| formula | symmetry | case | theory | remark | result | measured |
|---|---|---|---|---|---|---|
| CsRbSnI<sub>6</sub> | P4<sub>2</sub>/mmc | - | PET-OMat-S (machine-learned potential) | - | formation enthalpy -1.03 eV/atom | - |
| Heusler ZrCo2Sn | Fm-3m | - | LDA | - | mean density of states in a window of roughly ±0.2 eV centred on E<sub>F</sub> 0.739 states/eV per atom; average v<sub>F</sub> 2.246 10⁵ m/s; spin polarization near the Fermi level -19.67 %; maximum spin magnetic moment on a single atom 0.886 Bohr magnetons | - |
| AlBPSb | Pm | under biaxial strain of -1% in the (001) plane | HSE | doubtful: the k-mesh, or the interpolation on it, may be too coarse | mean density of states in a window of roughly ±0.2 eV centred on E<sub>F</sub> 0.073 states/eV per atom | - |
| Ba4Ta2O9 | P63/m | +1.2% uniaxial strain along [1-100] | LDA | - | calculated energy gap 3.89 eV | - |
| scrutinyite (lead(IV) oxide) | - | uniaxially strained by -0.8% along [001] | HSE | - | calculated energy gap 0.24 eV | unstrained PbO2 (β, P42/mnm): optical gap 1.7 eV |
| Ti<sub>3</sub>Mo<sub>4</sub> | I4/mmm | external pressure of 2.5 GPa | GGA-PBEsol | - | calculated energy gap 0.00 eV | - |
| Sr<sub>2</sub>RuAlO<sub>6</sub> | Fm-3m | - | r²SCAN | not the ground state | atomic volume 11.4 A^3/atom | - |
| C<sub>10</sub>H<sub>10</sub>Fe | P2<sub>1</sub>/c | - | HSE06+D3 | - | d<sub>min</sub>(Fe–first shell) 2.042 Å; distance from iron to the furthest atom in its first coordination sphere 2.048 Å | - |
| Nb<sub>7</sub>Si | I4/mmm | - | GGA-PBEsol | - | atomic volume 16.9 A^3/atom | - |
| CaMnIrGe<sub>2</sub> | I-4m2 | - | BEEF-vdW | - | mean density of states in a window of roughly ±0.2 eV centred on E<sub>F</sub> 0.357 states/eV per atom; spin polarization near the Fermi level 1.68 %; maximum spin magnetic moment on a single atom 2.847 Bohr magnetons; magnetocrystalline anisotropy energy E<sub>MCA</sub> (positive favors an easy axis) 0.405 meV atom⁻¹; uniaxial magnetocrystalline anisotropy constant K<sub>u</sub> (positive for easy axis) 3.568 MJ/m³; M<sub>orb</sub> for the most magnetic atomic species 0.064 Bohr magnetons | - |
| Cd<sub>5</sub>HgSe<sub>3</sub>Te<sub>3</sub> | P3m1 | - | GGA-PBEsol | - | formation enthalpy -0.40 eV/atom | - |
| Sn<sub>3</sub>PbO<sub>8</sub> | Pm | under biaxial strain of +1% in the (001) plane | CAM-B3LYP | - | calculated energy gap 4.60 eV | - |